A neutral Ge-on-Ga antisite in MgGa2GeN4 (space group Pmm2) (32-atom cell, from the pure elements) was studied in MACE-MPA-0 (machine-learned potential), where its formation energy equals 1.1 eV.

Within MACE-MPA-0 (machine-learned potential), a neutral native titanium interstitial in TaTiSi₂ (space group R3̄m) (28-atom cell, from the pure elements) is found to have a formation energy of 0.0 eV.

A neutral vacancy on the molybdenum sublattice in MoTaS₄ (space group P6̄m2) (24-atom cell, from the pure elements) was studied in PBE+D3(BJ), where its formation energy equals 6.8 eV.

A neutral As vacancy in zinc-blende InAs (space group F-43m) (32-atom cell, In-rich) was studied in PET-OMat-S (machine-learned potential), where its formation energy equals 1.7 eV.